Computed values

TiVO4 [Pmn21], using the VWO4 cell parameters by PBEsol+DMFT -> theoretical band gap 0.00 eV
SrIrNi [Imma], uniaxial ε_[100] = +1.6%, ε_⊥ = 0 by HSE12s+SOC -> theoretical band gap 0.00 eV
Pd20AgAu3 [I4/mmm] by DFT (PBEsol) -> theoretical band gap 0.00 eV
TaNbInC [P-3m1] by DFT (PBEsol) -> theoretical band gap 0.00 eV
Cr4Fe2AlGa [Pmmn] by HSE06 hybrid DFT -> theoretical band gap 0.00 eV
Sn4Cd4SeSTe6 [P-1], using the Sn4Ge4SeSTe6 cell parameters by r2SCAN meta-GGA -> theoretical band gap 0.00 eV
In3Ga2As3Sb2 [Imm2], uniaxial [010] strain of +3% by HSEsol -> theoretical band gap 0.00 eV
La4FeCuCo2Ge8 [Cm], P = 7.5 GPa by optB88-vdW -> theoretical band gap 0.00 eV
V5W3Pd4 [Imm2] by HISS -> theoretical band gap 0.00 eV
Co5Al6 [Immm], +1.6% uniaxial strain along [100] by HSE12s -> theoretical band gap 0.00 eV
GeH3Cl [Cmc21], +1% equibiaxial strain in (001) by rVV10 -> theoretical band gap 4.19 eV
TeS3O8 [C2] by DFT-LDA -> theoretical band gap 2.40 eV
SrYFe2O5 [P4/mmm] by HSE06 hybrid DFT -> theoretical band gap 0.00 eV
W3ZrS7Te [P3m1], -0.8% equibiaxial strain in (0001) by GFN1-xTB (tight binding) -> theoretical band gap 0.19 eV
KCoBr3 [P63/mmc], FM by r2SCAN meta-GGA -> theoretical band gap 0.67 eV
B2 MnPd, +2.4% equibiaxial strain in (001) by DFT-LDA (remark: not the ground state) -> theoretical band gap 0.00 eV; vs experiment: unstrained MnPd (P4/mmm): band gap = 0 eV (metallic, no gap)
BeNa2GeO4 [I-4], using the BeAg2GeO4 cell parameters by HSE06 hybrid DFT -> theoretical band gap 5.51 eV
Cu2ZnSiS4 [Pmn21], uniaxial [001] strain of -0.75% by HSE06 hybrid DFT -> theoretical band gap 2.72 eV; vs experiment: unstrained Cu2ZnSiS4 (orthorhombic wurtz-stannite, Pmn21): optical gap = 3.25 eV (optical band edge)
8H-SiC, under biaxial strain of -2.4% in the (11-20) plane, other dimensions fixed by GFN1-xTB (tight binding) -> theoretical band gap 2.03 eV; vs experiment: unstrained SiC (8H, P63mc): band gap = 2.86 eV (indirect, exciton gap)
NbNi4Co [F-43m] by HSE06 hybrid DFT -> theoretical band gap 0.00 eV
C6H5N3OS [P21], at 4 GPa by ωB97X -> theoretical band gap 8.17 eV
Ba2P2O5 [P4/mmm] by HSE06 hybrid DFT -> theoretical band gap 0.00 eV
Ti8CoZn3 [P4/mmm] by BEEF-vdW -> theoretical band gap 0.00 eV
Lu2ZnGe2 [Immm] by HSE06 hybrid DFT -> theoretical band gap 0.00 eV
In2Li2SrP2 [R-3m] by DFT (PBEsol) -> theoretical band gap 0.00 eV
Ca2BiTlS5 [Cmc21], P = 6 GPa by HSE06 hybrid DFT -> theoretical band gap 1.35 eV
Hg3Zn4Te7 [R3m], -4.5% equibiaxial strain in (0001) by vdW-DF-cx -> theoretical band gap 0.00 eV
CuZrF6 [P-1] by PBE0-1/3 -> theoretical band gap 7.02 eV
ZrSn5Ga2O2 [Amm2] by HSE06 hybrid DFT -> theoretical band gap 0.00 eV
IrCu5 [R32] by HSE06 hybrid DFT -> theoretical band gap 0.00 eV
Ag6BiSbO8 [R3], using the Ag6BiAsO8 cell parameters by revTPSS -> theoretical band gap 0.00 eV
NbPt3S3Se5 [P3m1] by rVV10+SOC -> theoretical band gap 0.00 eV